r2SCAN-D4//ωB97X-D3(BJ) gives the gas-phase dissociative ionization e⁻ + GeMe3(OiPr) → GeMe2(OiPr) + CH3⁺ + 2 e⁻ (remark: not checked against measurements) a 0 K thermochemical limit for the reaction of 13.26 eV.
B2GP-PLYP-D3(BJ)//ωB97X-D3(BJ) predicts that the gas-phase dissociative ionization e⁻ + Ta(SiMe3)Cl4 → TaCl4⁺ + SiMe3 + 2 e⁻ (remark: not checked against measurements) has a 0 K thermochemical limit for the reaction of 9.32 eV.
r2SCAN+rVV10 gives HfCl4 adsorbed on a full inhibitor layer of CF3COOH (bound by CF3COOH → C2O2F3* + ½ H2; 6.1 per nm²) on clean Cu(111) (in-plane cell area 1.48 nm²) a shortest Hf–F distance between the molecule and an inhibitor (Hf in the molecule, F in the inhibitor) of 3.30 Å, a h(Hf) of the precursor above the uppermost heavy atom of the unperturbed layer of 3.2 Å and a net Bader charge on the adsorbed molecule of 0.03 e.
a collision-limit estimate on PBE0-D3(BJ) predicts that the gas-phase reaction TiEtCl3 → TiCl3 + Et (remark: not checked against measurements) has an upper-limit estimate of log10(k∞ / s⁻¹) at T = 200 °C of -2.8, an upper-limit estimate of log10(k∞ / s⁻¹) at T = 300 °C of 1.0 and an upper-limit estimate of log10(k∞ / s⁻¹) at T = 400 °C of 3.7.